First-principles data

r2SCAN gives monoclinic Sn(SO4)2 (stannic sulfate) in P21/c, No. 14 an occupation n_2p per O atom of 4.9 and an occupied O 2p band center relative to the valence band maximum of -2.85 eV.
r2SCAN predicts that tetragonal InZrHf2 in P4/mmm, No. 123 has an abs(C_Q) for Zr of 16.9 MHz, a highest Zr NQR frequency of 5.06 MHz, an electric field gradient (EFG) V_zz at indium nuclei of 0.85 ×10²¹ V/m², an In-site field-gradient asymmetry parameter of 0.00, an abs(C_Q) for In of 15.8 MHz and a highest In NQR frequency of 2.63 MHz.
r2SCAN predicts that TiPd3Au2 in Cmmm has a shear modulus G of 63.7 GPa, a Young's modulus E of 171 GPa, a ν of 0.34, a mass density of 13.4 g/cc, a bulk modulus of 177 GPa and a universal anisotropy index A^U of 0.55.
r2SCAN with spin–orbit coupling predicts that orthorhombic Nb2MgS4 in Pnnm, No. 58 has an energy separation of the spin-split valence bands of 0.00 meV, a valence-band spin-splitting constant of 0.00 eV Å, a conduction-band spin splitting of 0.00 meV and a conduction-band spin-splitting constant α of 0.00 eV Å.